DFT results

wurtzite GaN with Ca on 12.5% of the cation sites and Hf on 12.5% of the cation sites, stress-free, one quasi-random Ga36Ca6Hf6N48 cell, single domain
functional: DFT-HSE06
remark: not checked against measurements
stiffness tensor element c11: 275 GPa
stiffness tensor element c12: 128 GPa
stiffness tensor element c13: 108 GPa
stiffness tensor element c33: 250 GPa
stiffness tensor element c44: 77 GPa

wurtzite-type Al0.75Sc0.25N with charge-balanced vacancy concentrations of 4.17% on the cation sublattice and 4.17% on the N sublattice, cell and ions relaxed to zero stress, one Al34Sc12N46 SQS cell, single ferroelectric domain
functional: DFT-PBEsol
stiffness tensor element c11: 272 GPa
stiffness tensor element c12: 139 GPa
stiffness tensor element c13: 108 GPa
stiffness tensor element c33: 152 GPa
stiffness tensor element c44: 91 GPa

polar o-Hf0.5Zr0.5O2 with 6.25% of the cations replaced by Sc and 1.56% of the O sites left vacant as compensation, one Hf15Zr15Sc2O63 quasi-random supercell as a single-domain (111) film, equibiaxial strain of -1%, Voigt axes set with 1 on the long axis and 3 on the polarization vector counted from the fluorite structure
functional: DFT (LDA)
remark: not checked against measurements
stiffness tensor element c11: 419 GPa
stiffness tensor element c22: 404 GPa
stiffness tensor element c33: 395 GPa
stiffness tensor element c23: 143 GPa
stiffness tensor element c13: 143 GPa
stiffness tensor element c12: 181 GPa

wurtzite AlN co-doped with Mg (8.33% of cation sites) and Ti (8.33% of cation sites), (0001) growth plane, +2% biaxial strain, one quasi-random Al40Mg4Ti4N48 simulation cell, free of domain walls
functional: DFT-PBEsol
remark: not checked against measurements
stiffness tensor element c11: 314 GPa
stiffness tensor element c12: 116 GPa
stiffness tensor element c13: 113 GPa
stiffness tensor element c33: 225 GPa
stiffness tensor element c44: 111 GPa

wurtzite-type ZnO with calcium substituted on 25% of the cation sites, (0001) growth plane, -1% biaxial strain, one quasi-random Zn36Ca12O48 simulation cell, free of domain walls
functional: DFT (LDA)
remark: not checked against measurements
stiffness tensor element c11: 180 GPa
stiffness tensor element c12: 121 GPa
stiffness tensor element c13: 111 GPa
stiffness tensor element c33: 159 GPa
stiffness tensor element c44: 31 GPa

polar orthorhombic (Pca21) ZrO2 with Mg on 3.12% of the cation sites and compensating vacancies on 1.56% of the O sites, (111) film at +2% biaxial strain, one quasi-random Zr31MgO63 cell, single domain, axis 1 the long one and 3 along the polarization as counted from fluorite
functional: DFT-PBEsol
remark: not checked against measurements
stiffness tensor element c11: 267 GPa
stiffness tensor element c22: 348 GPa
stiffness tensor element c33: 353 GPa
stiffness tensor element c23: 111 GPa
stiffness tensor element c13: 77 GPa
stiffness tensor element c12: 98 GPa

polar orthorhombic (Pca21) ZrO2 with La on 3.12% of the cation sites and F on 1.56% of the anion sites, stress-free, one quasi-random Zr31LaO63F cell, single domain, axis 1 the long one and 3 along the polarization as counted from fluorite
functional: DFT-HSE06
remark: not checked against measurements
stiffness tensor element c11: 331 GPa
stiffness tensor element c22: 393 GPa
stiffness tensor element c33: 384 GPa
stiffness tensor element c23: 130 GPa
stiffness tensor element c13: 96 GPa
stiffness tensor element c12: 129 GPa

wurtzite-type GaN with antimony substituted on 33.3% of the cation sites, cell and ions relaxed to zero stress, one Ga32Sb16N48 SQS cell, single ferroelectric domain
functional: DFT-HSE06
remark: not checked against measurements
stiffness tensor element c11: 212 GPa
stiffness tensor element c12: 74 GPa
stiffness tensor element c13: 42 GPa
stiffness tensor element c33: 116 GPa
stiffness tensor element c44: 46 GPa

polar o-Hf0.5Zr0.5O2 with 3.12% of the cations replaced by Te, zero stress, single Zr16Hf15TeO64 SQS, single domain, axis 1 ∥ long axis, axis 3 ∥ P (fluorite reference)
functional: DFT (LDA)
remark: not checked against measurements
stiffness tensor element c11: 408 GPa
stiffness tensor element c22: 397 GPa
stiffness tensor element c33: 380 GPa
stiffness tensor element c23: 135 GPa
stiffness tensor element c13: 131 GPa
stiffness tensor element c12: 168 GPa

polar o-phase of ZrO2 (Pca2_1) with Sn substituting 3.12% of the cations and 3.12% of the O sites left vacant without charge compensation, zero stress, single Zr31SnO62 SQS, single domain, axis 1 ∥ long axis, axis 3 ∥ P (fluorite reference)
functional: r²SCAN+rVV10
remark: not checked against measurements
stiffness tensor element c11: 343 GPa
stiffness tensor element c22: 352 GPa
stiffness tensor element c33: 344 GPa
stiffness tensor element c23: 114 GPa
stiffness tensor element c13: 99 GPa
stiffness tensor element c12: 131 GPa

polar o-Hf0.5Zr0.5O2 with 6.25% of the cations replaced by Gd and 1.56% of the O sites left vacant as compensation, one Hf15Zr15Gd2O63 quasi-random supercell as a single-domain (001) film, equibiaxial strain of +2%, Voigt axes set with 1 on the long axis and 3 on the polarization vector counted from the fluorite structure
functional: DFT (LDA)
remark: not checked against measurements
stiffness tensor element c11: 307 GPa
stiffness tensor element c22: 363 GPa
stiffness tensor element c33: 338 GPa
stiffness tensor element c23: 114 GPa
stiffness tensor element c13: 99 GPa
stiffness tensor element c12: 107 GPa

wurtzite AlN with substitutional Si (2.08% of cations) and substitutional C (2.08% of anions), cell and ions relaxed to zero stress, one Al47SiCN47 SQS cell, single ferroelectric domain
functional: DFT (LDA)
remark: not checked against measurements
stiffness tensor element c11: 397 GPa
stiffness tensor element c12: 143 GPa
stiffness tensor element c13: 112 GPa
stiffness tensor element c33: 371 GPa
stiffness tensor element c44: 116 GPa

wurtzite AlN co-doped with Ca (4.17% of cation sites) and Si (4.17% of cation sites), cell and ions relaxed to zero stress, one Al44Ca2Si2N48 SQS cell, single ferroelectric domain
functional: DFT (LDA)
remark: not checked against measurements
stiffness tensor element c11: 372 GPa
stiffness tensor element c12: 141 GPa
stiffness tensor element c13: 115 GPa
stiffness tensor element c33: 350 GPa
stiffness tensor element c44: 108 GPa

wurtzite Al0.67Sc0.33N with O on 12.5% of the anion sites and compensating vacancies on 4.17% of the cation sites, stress-free, one quasi-random Al30Sc16N42O6 cell, single domain
functional: DFT (LDA)
remark: not checked against measurements
stiffness tensor element c11: 277 GPa
stiffness tensor element c12: 146 GPa
stiffness tensor element c13: 123 GPa
stiffness tensor element c33: 168 GPa
stiffness tensor element c44: 95 GPa

wurtzite Al0.67Sc0.33N with substitutional Ca (8.33% of cations) and substitutional O (8.33% of anions), cell and ions relaxed to zero stress, one Al28Sc16Ca4N44O4 SQS cell, single ferroelectric domain
functional: DFT-r2SCAN
remark: not checked against measurements
stiffness tensor element c11: 267 GPa
stiffness tensor element c12: 142 GPa
stiffness tensor element c13: 125 GPa
stiffness tensor element c33: 200 GPa
stiffness tensor element c44: 90 GPa

wurtzite AlN co-doped with In (8.33% of cation sites) and Y (8.33% of cation sites), cell and ions relaxed to zero stress, one Al40In4Y4N48 SQS cell, single ferroelectric domain
functional: DFT-r2SCAN
remark: not checked against measurements
stiffness tensor element c11: 338 GPa
stiffness tensor element c12: 136 GPa
stiffness tensor element c13: 109 GPa
stiffness tensor element c33: 325 GPa
stiffness tensor element c44: 99 GPa

polar o-ZrO2 with 6.25% of the cations replaced by La and 1.56% of the O sites left vacant as compensation, zero stress, single Zr30La2O63 SQS, single domain, axis 1 ∥ long axis, axis 3 ∥ P (fluorite reference)
functional: DFT-HSE06
remark: not checked against measurements
stiffness tensor element c11: 312 GPa
stiffness tensor element c22: 366 GPa
stiffness tensor element c33: 370 GPa
stiffness tensor element c23: 123 GPa
stiffness tensor element c13: 94 GPa
stiffness tensor element c12: 121 GPa

wurtzite-type Al0.75Sc0.25N with gallium substituted on 8.33% of the cation sites, (0001) growth plane, +1% biaxial strain, one quasi-random Al32Sc12Ga4N48 simulation cell, free of domain walls
functional: DFT-PBEsol
remark: not checked against measurements
stiffness tensor element c11: 299 GPa
stiffness tensor element c12: 137 GPa
stiffness tensor element c13: 124 GPa
stiffness tensor element c33: 207 GPa
stiffness tensor element c44: 101 GPa

wurtzite-type Al0.67Sc0.33N with boron substituted on 16.7% of the cation sites, (0001) growth plane, +2% biaxial strain, one quasi-random Al24Sc16B8N48 simulation cell, free of domain walls
functional: r²SCAN+rVV10
remark: not checked against measurements
stiffness tensor element c11: 255 GPa
stiffness tensor element c12: 127 GPa
stiffness tensor element c13: 118 GPa
stiffness tensor element c33: 171 GPa
stiffness tensor element c44: 105 GPa

polar o-Hf0.25Zr0.75O2 with 12.5% of the cations replaced by Y and 3.12% of the O sites left vacant as compensation, zero stress, single Zr21Hf7Y4O62 SQS, single domain, axis 1 ∥ long axis, axis 3 ∥ P (fluorite reference)
functional: DFT-PBEsol
remark: not checked against measurements; a more distorted form of the stress-free polar phase is lower
stiffness tensor element c11: 330 GPa
stiffness tensor element c22: 367 GPa
stiffness tensor element c33: 355 GPa
stiffness tensor element c23: 130 GPa
stiffness tensor element c13: 113 GPa
stiffness tensor element c12: 142 GPa

polar o-ZrO2 with 6.25% of the cations replaced by Ti, one Zr30Ti2O64 quasi-random supercell as a single-domain (001) film, equibiaxial strain of +1%, Voigt axes set with 1 on the long axis and 3 on the polarization vector counted from the fluorite structure
functional: r²SCAN+rVV10
remark: not checked against measurements
stiffness tensor element c11: 262 GPa
stiffness tensor element c22: 359 GPa
stiffness tensor element c33: 353 GPa
stiffness tensor element c23: 107 GPa
stiffness tensor element c13: 67 GPa
stiffness tensor element c12: 82 GPa

polar o-phase of HfO2 (Pca2_1) with Sn substituting 6.25% of the cations and 1.56% of the O sites left vacant without charge compensation, zero stress, single Hf30Sn2O63 SQS, single domain, axis 1 ∥ long axis, axis 3 ∥ P (fluorite reference)
functional: DFT-r2SCAN
remark: not checked against measurements
stiffness tensor element c11: 340 GPa
stiffness tensor element c22: 387 GPa
stiffness tensor element c33: 387 GPa
stiffness tensor element c23: 123 GPa
stiffness tensor element c13: 91 GPa
stiffness tensor element c12: 124 GPa

wurtzite-type AlN with gadolinium substituted on 8.33% of the cation sites, cell and ions relaxed to zero stress, one Al44Gd4N48 SQS cell, single ferroelectric domain
functional: DFT (LDA)
remark: not checked against measurements
stiffness tensor element c11: 346 GPa
stiffness tensor element c12: 143 GPa
stiffness tensor element c13: 120 GPa
stiffness tensor element c33: 321 GPa
stiffness tensor element c44: 101 GPa

wurtzite Al0.75Sc0.25N with Zn on 6.25% of the cation sites and compensating vacancies on 2.08% of the N sites, stress-free, one quasi-random Al33Sc12Zn3N47 cell, single domain
functional: DFT-PBEsol
remark: not checked against measurements
stiffness tensor element c11: 286 GPa
stiffness tensor element c12: 136 GPa
stiffness tensor element c13: 118 GPa
stiffness tensor element c33: 216 GPa
stiffness tensor element c44: 85 GPa